First-principles data

Calculations on Ti₃Mg₂ (space group R3̄m, rhombohedral) ((0001)-plane biaxial strain: -2.4%, cell clamped out of plane) with LDA+SOC yield a calculated E_g of 0.00 eV.
Calculations on Cu₂Zn₃ (space group P3̄m1, trigonal) (lattice parameters set to Cu₂Al₃ values) with AM05 yield a calculated E_g of 0.00 eV.
Calculations on Cd₄MgS₄Se (space group R3m, rhombohedral) with hybrid DFT (HSE06) yield a calculated E_g of 1.84 eV.
Calculations on ordered ZnS₀.₂₅Se₀.₇₅ (space group P3m1, trigonal) with GW (G0W0@HSE06) yield a calculated E_g of 3.05 eV.
With HSE12s, we obtain for TlInF2 (space group Imma) a calculated E_g of 2.10 eV.
With hybrid DFT (HSE06), we obtain for MgCdZnTe₃ (space group Imm2, orthorhombic) a calculated E_g of 2.14 eV.
When Sr3Al2O6 (Pa-3) is measured, the band gap is 6.3 eV. With B3PW91, we obtain for tristrontium aluminate (space group I4/mmm, tetragonal) a calculated E_g of 3.94 eV.
Experiment gives unstrained SrCl2 (Fm-3m) a band gap of 7.5 eV. Calculations on cubic strontium chloride (uniaxially strained by -2.4% along [110]) with HSE06+D3 yield a calculated E_g of 6.65 eV.
Calculations on Ca₂Rh₃Ni (space group R3̄m, rhombohedral) (uniaxial strain ∥ [11̄00]: +2%, transverse dimensions constant) with hybrid DFT (HSE06) yield a calculated E_g of 0.00 eV.
Calculations on LiTiPdAl (space group F4̄3m, cubic) with BEEF-vdW yield a calculated E_g of 0.70 eV.
With hybrid DFT (HSE06), we obtain for Nb₂Ru₃Co (space group R3̄m, rhombohedral) (lattice parameters set to Nb₂Fe₃Co values) a calculated E_g of 0.00 eV.
Calculations on MnInAl (space group P4₂/mmc, tetragonal) with hybrid DFT (HSE06) (remark: not the ground state) yield a calculated E_g of 0.00 eV.